We ran r2SCAN+rVV10 on Fm-3m Ca(100) on Pm-3m AuZn(100), fit 4 and found that its separation work is 2.76 J m⁻², its shortest interatomic distance across the interface is 2.83 Å and its work function difference (Ca minus AuZn) is -2.17 eV.
We ran r2SCAN+rVV10 with HSE06 band edges on ZnSe(111)B [F-43m] contacted by Au(111) [Fm-3m], lattice match 4 (remark: this method failed a lab check: a barrier's change between two metals on one substrate) and found that its E<sub>c</sub> − E<sub>F</sub> at the interface is 1.42 eV and its E<sub>F</sub> − E<sub>v</sub> at the interface is 0.921 eV. Measurements on Au on ZnSe find a Schottky barrier for electrons of 1.36 eV (300 K, n-type) and a Schottky barrier for holes of 1.34 eV (interface Fermi level above valence-band maximum).
When Fm-3m LiCl(100) on P-421m AgYTe2(001) is calculated with r2SCAN+rVV10 with HSE06 band edges, the E<sub>v</sub>(LiCl) - E<sub>v</sub>(AgYTe<sub>2</sub>) is -3.46 eV and the E<sub>c</sub>(LiCl) - E<sub>c</sub>(AgYTe<sub>2</sub>) is 3.00 eV.
When Fe(111) [Im-3m]/CdBr<sub>2</sub>(0001) [P6<sub>3</sub>mc] [4H polytype] is calculated with r2SCAN+rVV10, the shortest interatomic distance across the interface is 2.55 Å and the dipole potential step across the interface is -0.155 eV.
When BN(0001) [P6<sub>3</sub>/mmc]/InGaO<sub>3</sub>(0001) [P6<sub>3</sub>/mmc] is calculated with r2SCAN+rVV10, the separation work is 0.208 J m⁻², the shortest interatomic distance across the interface is 2.80 Å and the dipole potential step across the interface is 1.39 eV.
We ran r2SCAN+rVV10 on CoSi(111) [P2<sub>1</sub>3]/AlN(0001)B [P6<sub>3</sub>mc], lattice match 2 (remark: this method failed a lab check: work of separation) and found that its separation work is 3.08 J m⁻².
When Fm-3m KF(100) on Pnnm CaCl2(010) is calculated with r2SCAN+rVV10, the separation work is 0.198 J m⁻², the shortest interatomic distance across the interface is 2.13 Å and the dipole potential step across the interface is -1.32 eV.
When B<sub>2</sub>F<sub>4</sub> (P2<sub>1</sub>/c, #14) is calculated with HSE06, the computed energy band gap is 6.77 eV.
When NdPtAl<sub>2</sub> (Cmcm, #63) is calculated with r2SCAN, the density is 7.99 g cm⁻³, the energy relative to the most stable decomposition products is -26 meV per atom and the density of states at the Fermi energy is 0.38 per eV per atom.
We ran r2SCAN+rVV10 on Au(100) [Fm-3m]/VB(010) [Cmcm], lattice match 3 and found that its separation work is 4.58 J m⁻², its shortest interatomic distance across the interface is 2.53 Å and its work function difference (Au minus VB) is 1.13 eV.
We ran r2SCAN+rVV10 on the Cr(110)/NbC(001) interface and found that its ideal work of separation (W<sub>sep</sub>) is 3.22 J m⁻², its min(W<sub>sep</sub>, 2γ_metal) is 3.22 J m⁻², its equilibrium contact angle is 88.5 deg and its interface spacing is 1.57 Å.
When Ca8TeS7 (Fm-3m) is calculated with DD-r2SCANH with spin-orbit coupling, the computed energy band gap is 3.61 eV.